Q: What does DFT (LDA) give for Zn/Si co-substituted wurtzite Al0.75Sc0.25N with cation-site fractions of 8.33% Zn and 8.33% Si (stress-free, one quasi-random Al28Sc12Si4Zn4N48 cell) (remark: the same calculation in r2SCAN+rVV10 missed its lab check)?
A: The electromechanical coupling kt² is 16.5 %.

Q: What does DFT (LDA) give for wurtzite GaN with Mg on 25% of the cation sites and Sn on 25% of the cation sites (stress-free, one quasi-random Ga24Mg12Sn12N48 cell) (remark: not checked against measurements; the gap is narrow, which makes responses unsure)?
A: The electromechanical coupling kt² is 4.9 %.

Q: What does r2SCAN+rVV10 give for wurtzite-type AlN with charge-balanced vacancy concentrations of 2.08% on the cation sublattice and 2.08% on the N sublattice (stress-free, Al47N47 cell) (remark: this method missed its lab check)?
A: The electromechanical coupling kt² is 7.5 %.

Task: estimate the r2SCAN+rVV10 result for wurtzite Al0.67Sc0.33N with Y on 16.7% of the cation sites ((0001) film at 0% biaxial strain, one quasi-random Al24Sc16Y8N48 cell) (remark: this method missed its lab check).
Answer: electromechanical coupling kt² 26.9 %

Task: estimate the r2SCAN+rVV10 result for wurtzite-type Ga0.75Sc0.25N with charge-balanced vacancy concentrations of 2.08% on the cation sublattice and 2.08% on the N sublattice (stress-free, one quasi-random Ga35Sc12N47 cell) (remark: not checked against measurements).
Answer: electromechanical coupling kt² 6.4 %

Task: estimate the DFT-HSE06 result for Li/Ti co-substituted wurtzite AlN with cation-site fractions of 2.08% Li and 4.17% Ti (stress-free, one quasi-random Al45Ti2LiN48 cell) (remark: the same calculation in r2SCAN+rVV10 missed its lab check).
Answer: electromechanical coupling kt² 8.2 %

Q: What does r2SCAN+rVV10 give for Ca/Si co-substituted wurtzite GaN with cation-site fractions of 16.7% Ca and 16.7% Si ((0001) film at +2% biaxial strain, one quasi-random Ga32Ca8Si8N48 cell) (remark: not checked against measurements)?
A: The electromechanical coupling kt² is 4.2 %.

Task: estimate the DFT-HSE06 result for wurtzite GaN with Mg on 16.7% of the cation sites and Zr on 16.7% of the cation sites (stress-free, one quasi-random Ga32Mg8Zr8N48 cell) (remark: not checked against measurements).
Answer: electromechanical coupling kt² 9.8 %